When Ni3S8 in R-3 is calculated with r2SCAN meta-GGA (remark: the magnetic order is undecided), the magnetic moment is 0.1 μB per atom. When Rh6GeAs3 in P-6m2 is calculated with DFT (PBEsol), the magnetic moment is 0.0 μB per atom.